Computed values

r²SCAN predicts that Co1 Cu5 Sc6 in #71 has a d ln M/d ln V of 1.89 and a bulk modulus under hydrostatic loading of 94.6 GPa.